Simulation summary

Within r²SCAN, V2RhPd (space group P4/mmm) is found to have a largest local spin moment inside an integration sphere of 0.90 Bohr magnetons, an average spin splitting in the highest 1 eV of occupied states of 0.077 eV, an average spin splitting within 1 eV above the conduction band minimum of 0.077 eV, a maximum spin polarisation of the current of 9 % and an energy of the lowest competing magnetic order relative to the lowest altermagnetic order of 2.2 meV per magnetic atom.
Within r²SCAN, TiAu3Zn2 (space group P4/mmm) is found to have a largest local spin moment inside an integration sphere of 0.79 Bohr magnetons.
Within r²SCAN, Gd2Zn17 (space group R-3m) is found to have a largest local spin moment inside an integration sphere of 7.14 Bohr magnetons.
Within r²SCAN, YMn2Ga5 (space group I4/mmm) is found to have a largest local spin moment inside an integration sphere of 3.47 Bohr magnetons.
Within r²SCAN, RbHg2F8 (space group P-1) is found to have a largest local spin moment inside an integration sphere of 0.16 Bohr magnetons.
Within r²SCAN, LaGdO2Te (space group I4mm) is found to have a largest local spin moment inside an integration sphere of 6.86 Bohr magnetons.
ScTi2Ga4 (space group I4/mmm) was studied in r²SCAN, where its largest local spin moment inside an integration sphere equals 0.66 Bohr magnetons.
Within r²SCAN, MnPt6Ag (space group P4/mmm) is found to have a largest local spin moment inside an integration sphere of 4.06 Bohr magnetons.